Computed values

hexagonal MnFeGe2 (P6/mmm), +0.5% biaxial strain in the (0001) plane | PET-OMat-S (machine-learned potential) | volume 14.9 Å³ per atom